First-principles data

With r²SCAN+D3(BJ), we obtain for monoclinic La8AuZn2 intermetallic (space group C2/m) a density of states N(E) averaged over approximately E_F ± 0.4 eV of 1.014 states/eV per atom. With DFT (r2SCAN), we obtain for a neutral Ru-on-Mo antisite defect (next to 2 C and 1 N) in monoclinic Mo2Ru2CN (space group Pm) (supercell size: 36 atoms) a density of states N(E) averaged over approximately E_F ± 0.4 eV of 0.601 states/eV per atom. With DFT (LDA), we obtain for monoclinic hafnium zirconium titanium nitride (HfZr5TiN7) (space group Cm) a density of states N(E) averaged over approximately E_F ± 0.4 eV of 0.343 states/eV per atom. Calculations on a neutral La-on-Zn antisite defect (14-fold site) in tetragonal La4PtZn3 intermetallic (space group P4/mmm) (supercell size: 32 atoms) with HSE03 yield a density of states N(E) averaged over approximately E_F ± 0.4 eV of 0.755 states/eV per atom. With HSE06+D3(BJ), we obtain for neutral O in an interstitial position in tetragonal tantalum sulfide (Ta3S2) (space group I4/mmm) (supercell size: 25 atoms) a density of states N(E) averaged over approximately E_F ± 0.4 eV of 0.435 states/eV per atom. Calculations on orthorhombic Ti3Ir2PdZnIn2 (space group Amm2) with DFT (r2SCAN) yield a density of states N(E) averaged over approximately E_F ± 0.4 eV of 0.523 states/eV per atom. With DFT (r2SCAN), we obtain for the neutral Mn self-interstitial in orthorhombic yttrium manganese silicide (YMnSi) (space group Pnma) (supercell size: 24 atoms) a density of states N(E) averaged over approximately E_F ± 0.4 eV of 0.587 states/eV per atom, a spin polarization around the Fermi energy of -7.16 %, a net spin magnetization integrated over the cell of 4.013 Bohr magnetons and a maximum local spin moment of 3.825 Bohr magnetons. With DFT (r2SCAN), we obtain for a neutral Ge-on-In antisite defect (site 2 of 2) in monoclinic In2SnGeTe4 (space group P2/m) (supercell size: 32 atoms) a density of states N(E) averaged over approximately E_F ± 0.4 eV of 0.356 states/eV per atom. Calculations on a Bi-for-Si substitution (site 6 of 7) in triclinic Si7C3Ge4 (space group P1) (1 in every 14 substituted) with mBEEF yield a density of states N(E) averaged over approximately E_F ± 0.4 eV of 0.094 states/eV per atom. Calculations on a Pb-for-Ag substitution in rhombohedral AgAl6 intermetallic (space group R-3m) (1 in every 4 substituted) with DFT (PBEsol) yield a density of states N(E) averaged over approximately E_F ± 0.4 eV of 0.365 states/eV per atom. Calculations on orthorhombic Nb5Ru6Pt intermetallic (space group Immm) with DFT (LDA) yield a density of states N(E) averaged over approximately E_F ± 0.4 eV of 0.782 states/eV per atom. Calculations on cubic Fe4Ir4Mn4AlGa3 (space group P-43m) with hybrid DFT (HSE06) yield a density of states N(E) averaged over approximately E_F ± 0.4 eV of 0.374 states/eV per atom, a spin polarization around the Fermi energy of -14.24 % and a maximum local spin moment of 4.151 Bohr magnetons. With DFT (r2SCAN), we obtain for a Cd-for-Al substitution in trigonal yttrium copper aluminum silicide (Y3CuAl3Si2) (space group P31m) (1 in every 9 substituted) a density of states N(E) averaged over approximately E_F ± 0.4 eV of 0.396 states/eV per atom. With DFT (PBEsol), we obtain for a Na-for-Au substitution in A15 Ti3Au (1 in every 8 substituted) a density of states N(E) averaged over approximately E_F ± 0.4 eV of 1.137 states/eV per atom. Calculations on monoclinic LaSnBi2 intermetallic (space group C2/m) with DFT (PBEsol) yield a density of states N(E) averaged over approximately E_F ± 0.4 eV of 0.616 states/eV per atom. With DFT (r2SCAN), we obtain for Fe substituting for Al (site 2 of 2) in V8Al4CN3 (space group P-3m1) (25% Fe) a density of states N(E) averaged over approximately E_F ± 0.4 eV of 0.624 states/eV per atom, a spin polarization around the Fermi energy of -1.91 %, a net spin magnetization integrated over the cell of 1.741 Bohr magnetons and a maximum local spin moment of 2.750 Bohr magnetons. Calculations on rhombohedral Cu4Al3 intermetallic (space group R3m) with DFT (LDA) (remark: doubtful) yield a density of states N(E) averaged over approximately E_F ± 0.4 eV of 0.267 states/eV per atom. With DFT (PBEsol), we obtain for a neutral Cu-on-As antisite defect in tetragonal calcium copper arsenide (CaCu6As2) (space group P4/mmm) (supercell size: 36 atoms) a density of states N(E) averaged over approximately E_F ± 0.4 eV of 0.335 states/eV per atom. With DFT (r2SCAN), we obtain for Y4Hf4Zn7Cd (space group I4/mmm) (middle pair) a density of states N(E) averaged over approximately E_F ± 0.4 eV of 0.625 states/eV per atom and a pair association energy (negative favors association) of -0.078 eV. With AM05, we obtain for a Ta-for-Ti substitution in tetragonal Ti2In5 intermetallic (space group P4/mbm) (1 in every 8 substituted) a density of states N(E) averaged over approximately E_F ± 0.4 eV of 0.636 states/eV per atom. With DFT (LDA), we obtain for a neutral vacancy on the Sc sublattice in tetragonal scandium copper oxide (ScCu2O4) (space group I4_1/a) (supercell size: 28 atoms) a density of states N(E) averaged over approximately E_F ± 0.4 eV of 0.328 states/eV per atom, a net spin magnetization integrated over the cell of 0.002 Bohr magnetons and a maximum local spin moment of 0.000 Bohr magnetons. With DFT (r2SCAN), we obtain for an Ag-for-Zn substitution (4-fold site) in orthorhombic SrAu2Zn2 intermetallic (space group Cmme) (1 in every 12 substituted) a density of states N(E) averaged over approximately E_F ± 0.4 eV of 0.395 states/eV per atom. Calculations on a Lu-for-Nb substitution in CuAu-type NbIr (dopant: Lu, 25%) with SCAN yield a density of states N(E) averaged over approximately E_F ± 0.4 eV of 0.785 states/eV per atom. Calculations on tetragonal HfZrPt12Ag2 intermetallic (space group I4/mmm) with LDA (VWN) yield a density of states N(E) averaged over approximately E_F ± 0.4 eV of 0.788 states/eV per atom.